Simulation summary

According to rev-vdW-DF2, Rh(Me-amd)(CO)2 adsorbed on Rh(111) precovered with 15.9 Zn per nm² (1.57 nm² cell, Me-amd: N,N'-dimethylacetamidinate) has a C-O bond length within the adsorbate of 1.16 Å.